Simulation summary

GGA-PBEsol gives an Ag-for-Hg substitution in Ca$_{2}$HgSn (Fm$\bar{3}$m) (1 in 8) a substitutional energy of 0.45 eV. r2SCAN+SOC gives a Lu-for-Pd substitution in δ-Pd$_{2}$Al$_{3}$ (1 in 12) a substitutional energy of 3.42 eV.